Simulation summary

Formula	System	Functional	Remark	Initial-state In 1s binding-energy shift (relative to its element's mean in the defect-free film) [eV]	Initial-state In 1s binding-energy shift (relative to the same atom without the defect) [eV]
amorphous InGaZnO4 of low density (4.75 g/cm³)	In atom (bonded to 4 O; 3.58 Å from the defect) at interstitial H (charge -1; as H on metal; nearest metals Zn at 1.7 Å, In at 1.9 Å, In at 3.4 Å, Zn at 3.5 Å and Ga at 3.5 Å)	r²SCAN	not checked against measurements; a learned potential made the glass; usually not the lowest form at this charge; includes a lasting rearrangement of the glass; without the cell's charged background, about 0.2 eV higher per unit of positive charge; with the core hole its sign may differ	0.28	0.06